Calculated properties

Calculations on the (041) surface of SmNi3Zn9 (space group C2/m) (no spin) with r2SCAN yield a surface energy of 1.45 J/m2.